Calculated properties

ruthenium (space group P63/mmc, #194), (20-23) face, unreconstructed, terrace ending in a close pair of planes, vicinal to (10-11), second lowest-energy edge termination in PBEsol, whose least coordinated atom is Ru with 7 neighbours / RPBE on rescaled PBEsol geometries (remark: not checked against measurements) / work function 4.52 eV [experiment: Ru (hexagonal close packed, P63/mmc): work function = 4.71 eV]
polar orthorhombic (Pca21) Hf0.5Zr0.5O2 with Y on 6.25% of the cation sites, compensating vacancies on 1.56% of the O sites and uncompensated vacancies on 1.56% of the O sites, stress-free, one quasi-random Hf15Zr15Y2O62 cell, single domain, axis 1 the long one and 3 along the polarization as counted from fluorite / LDA (remark: not checked against measurements) / elastic constant C44 84 GPa / elastic constant C55 84 GPa / elastic constant C66 121 GPa
gaseous tricarbonyl(methylcyclopentadienyl)manganese (Mn(MeCp)(CO)3), C atom (bonded to H, 2 C and Mn; C-C 1.42 to 1.43 Å, C-Mn 2.14 Å; one of 2 alike), isolated molecule / r2SCAN+rVV10 / bond length C-H 1.08 Å
β-Si3N4(0001) surface with 6.0 NH2/nm² and 6.0 NH/nm², reaction N-H* + SiH(NMe2)3 → N-Si(NMe2)3* + H2 (first ligand exchange), 1.50 nm² cell / ωB97M-V//r2SCAN+rVV10 (remark: r2SCAN+rVV10 missed its lab check on barriers; includes a rearrangement after desorption) / overall barrier (largest rise from any state to a later one, desorption included) 2.15 eV
Al (space group Fm-3m), under a constant hydrostatic tension of 2 GPa, in tension along [111], other stresses relaxed, stress and strain counted from the hydrostatic state / r²SCAN (remark: past the first instability in r2SCAN) / volume change (at 17.5% tensile strain) 11.2 % / volume change (at 20% tensile strain) 13.1 % / volume change (at 22.5% tensile strain) 15.1 % / volume change (at 25% tensile strain) 17.1 % / volume change (at 27.5% tensile strain) 19.1 %
IrCl(CO)3* + Al* -> Ir(CO)3* + AlCl* on Ir (111) / optB88-vdW//rev-vdW-DF2 (remark: this method puts whole depositions too far uphill) / reaction energy (each species adsorbed separately) -1.24 eV
hcp Mg (space group P63/mmc) / RPBE (remark: not checked against measurements) / product ρλ of resistivity and mean free path (constant mean free path, along a) 10.0 ×10⁻¹⁶ Ω m² / product ρλ of resistivity and mean free path (constant mean free path, along c) 9.04 ×10⁻¹⁶ Ω m² / product ρλ of resistivity and mean free path (constant mean free path, averaged over directions) 9.68 ×10⁻¹⁶ Ω m²
HF pathway for Si–N cleavage of the SiO_xN_y model cluster Si(OSiH3)2(NH2)-NHSiH3 in water, 3 further explicit waters, etchant at 1 mol/L, associative path / ωB97M-V/C-PCM//B3LYP-D4 (remark: this method missed its lab check; probably overstates the barrier, as another protonated group would leave first; ωB97M-V's Si-N barriers are far below those from measured etch rates) / Gibbs energy barrier at 25 °C (largest rise from the reactants or any minimum reached first) 52.1 kJ/mol / log10 of the Eyring rate per bond in s⁻¹ (25 °C, 1 mol/L of etchant) 3.7
non-crystalline In–Ga–Zn oxide with [In]:[Ga]:[Zn] = 1:2:1, Zn atom (neighbours O at 1.92, 1.94, 2.05 and 2.23 Å; nearest metal Zn at 2.90 Å; 2.14 Å from the defect) at an O vacancy (charge +1; the missing O was bonded to 1 In, 1 Ga and 1 Zn; nearest metals Ga at 1.9 Å, In at 2.1 Å, Zn at 2.1 Å, Zn at 3.4 Å and Ga at 3.5 Å) / r²SCAN (remark: a learned potential made the glass; this form is never the stable one in HSE06) / net s spin on the atom (in its PAW sphere) 0.006 electrons / net p spin on the atom (in its PAW sphere) 0.007 electrons / net d spin on the atom (in its PAW sphere) 0.005 electrons
amorphous In-Ga-Zn oxide (In:Ga:Zn = 1:3:2), H atom (neighbours Ga at 1.57 Å (which has 3 O), Zn at 1.82 Å (4 O); nearest O at 2.43 and 2.71 Å) at an O vacancy holding two H (charge +2; as one H on metal and a hydroxyl; the missing O was bonded to 2 Ga and 1 Zn; nearest metals Ga at 1.7 Å, Zn at 1.9 Å, Ga at 2.5 Å, Ga at 3.1 Å and In at 3.5 Å) / r²SCAN (remark: such values missed their lab check, which had only other elements; a learned potential made the glass) / quadrupole coupling C_Q of ²H 0.104 MHz / field-gradient asymmetry η 0.04
diamond cubic silicon (space group Fd-3m, #227), yttrium at an interstitial site, in its lowest form at each charge / r²SCAN / transition level above valence band (+3/+2) 0.00 eV / pressure coefficient of the transition level's height above the valence band (+3/+2) -14 meV/GPa / pressure coefficient of the transition level's depth below the conduction band (+3/+2) -3 meV/GPa
indium gallium zinc oxide (space group R3m, #160), platinum at the indium position / HSE06 (remark: a lower state may be missing; a further charge may be stable) / highest stable charge 1 e / lowest stable charge 0.00 e
wurtzite CoO(0001) with 5.7 bridging OH per nm² (a model of native cobalt oxide), reaction O-H* + MoO2Cl2 → O-MoO2Cl* + HCl, 1.40 nm² cell / HSE06-D3(BJ)//r2SCAN+rVV10 (remark: not checked against measurements; other bonds change too) / reaction energy (from the separated reactants to the separated products) -1.50 eV
hafnium rhenium silicide HfReSi (space group P-62m, #189), r2SCAN structure / r2SCAN + Boltzmann transport with a constant relaxation time (remark: this method missed its lab check on Hall coefficients for a constant mean free path; so anisotropic that a polycrystal's value can lie far from the mean) / ordinary weak-field Hall coefficient at 295 K (negative if electron-like) (field along a) 8.64 ×10⁻¹⁰ m³/C / ordinary weak-field Hall coefficient at 295 K (negative if electron-like) (field along c) 23.6 ×10⁻¹⁰ m³/C / ordinary weak-field Hall coefficient at 295 K (negative if electron-like) (averaged over directions) 13.6 ×10⁻¹⁰ m³/C
Σ3 (55-1)_1/(117)_2 ATGB (rotation axis [1-10]) in diamond-cubic Ge / PBEsol (remark: not checked against measurements; may depend on the cell's size) / grain boundary energy 0.369 J/m²
rutile SnO2 (space group P42/mnm), F on O's site next to Zn on Sn's site, charge -1 / r²SCAN (remark: such values missed their lab check) / initial-state O 1s binding-energy shift from the perfect crystal (one atom 2.1 Å from the defect's centre) -0.79 eV / initial-state O 1s binding-energy shift from the perfect crystal (mean over 2 atoms 2.3 Å from the defect's centre) -0.98 eV / initial-state O 1s binding-energy shift from the perfect crystal (one atom 2.5 Å from the defect's centre) -1.18 eV / initial-state O 1s binding-energy shift from the perfect crystal (one atom 3.1 Å from the defect's centre) -0.20 eV / initial-state O 1s binding-energy shift from the perfect crystal (one atom 3.2 Å from the defect's centre, the lower in value of 2 sorts there) -1.12 eV / initial-state O 1s binding-energy shift from the perfect crystal (mean over 3 atoms 3.2 Å from the defect's centre, the higher in value of 2 sorts there) -0.21 eV
polar orthorhombic (Pca21) ZrO2 with Ca on 3.12% of the cation sites and compensating vacancies on 1.56% of the O sites, (001) film at 0% biaxial strain, one quasi-random Zr31CaO63 cell, uniform polarization reversal with the polar and spacer layers swapping roles / PBEsol (remark: the same calculation in r2SCAN+rVV10 missed its lab check; real films switch at far lower fields) / intrinsic coercive field from the path's steepest slope (forward) 8.0 MV/cm / intrinsic coercive field from the path's steepest slope (backward) 6.9 MV/cm
isolated neutral As–I diatomic system, lowest electronic state found, head-on collision, by centre-of-mass energy / scalar-relativistic PBE0 (remark: not checked against measurements) / distance of closest approach (at 1 eV) 1.965 Å / distance of closest approach (at 3 eV) 1.878 Å / distance of closest approach (at 10 eV) 1.701 Å / distance of closest approach (at 30 eV) 1.470 Å / distance of closest approach (at 100 eV) 1.171 Å / distance of closest approach (at 300 eV) 0.914 Å
the reaction Ru(dmbd)(CO)3(g) + 6 Al(C2H5)3(g) → RuAl6(s) + dmbd(g) + 9 C2H4(g) + 9 C2H6(g) + 3 CO(g), dmbd: 2,3-dimethylbutadiene / rev-vdW-DF2 (remark: this method missed its lab check, putting depositions too far uphill) / electronic reaction energy 1.81 eV / reaction free energy with each gas at 1 bar (200 °C) -7.80 eV / reaction free energy with each gas at 1 bar (300 °C) -9.67 eV / reaction free energy with each gas at 1 bar (400 °C) -11.48 eV
gas-phase ion-pair formation e⁻ + Rh(PMe3) → Rh⁻ + PMe3⁺ + e⁻ / r2SCAN-D4//ωB97X-D3(BJ) (remark: not checked against measurements; an atom's spin-orbit lowering may be too small) / thermochemical threshold energy at 0 K 8.79 eV
an extra Mo atom in amorphous GeO2, charge +2, Fermi level at mid-gap, mean over cells' lowest sites / HSE06 on r2SCAN geometries (remark: not checked against measurements; a learned potential made the glass) / solution energy (against a free Mo atom) -5.92 eV
Si0.5Ge0.5(100)-(2×1), with one H on each dimer atom, then modified (H replaced by F: 3.3 per nm²), recoil ejection of SiF from the surface, kick along the outward normal to the group SiF as a whole, which has 3 Si-Ge bonds to the surface and whose Si lies 1.52 Å below the highest atom, 1.22 nm² cell at 0 K / r2SCAN molecular dynamics (remark: not checked against measurements; the threshold for a recoil of one of its atoms alone could be quite different) / threshold recoil energy 7.31 eV / ratio of the threshold recoil energy to the frozen-atom removal energy 1.25
the aqueous equilibrium [Al(C3H3O4)(H2O)4]²⁺ ⇌ [Al(C3H2O4)(H2O)4]⁺ + H⁺, ligand, in any protonation state: malonate / r2SCAN-D4/SMD//B3LYP-D4 with no outer waters and a literature proton hydration energy (remark: the same calculation in ωB97M-V/SMD missed its lab check; the method's mean absolute error on like measurements is 4.0 log units) / pKa at 25 °C -5.0
Al(C2H5)2Cl* → Al(C2H5)2* + Cl* on Al/Ir-terminated IrAl(110) / harmonic transition-state theory on rev-vdW-DF2 (remark: this method missed its lab check on barriers) / log10 of the forward rate constant in s⁻¹ (200 °C) 10.0 / log10 of the forward rate constant in s⁻¹ (300 °C) 10.5 / log10 of the forward rate constant in s⁻¹ (400 °C) 10.8 / log10 of the backward rate constant in s⁻¹ (300 °C, per site at unit coverages) 11.8 / log10 of the reaction probability per collision from the gas (300 °C) 0.0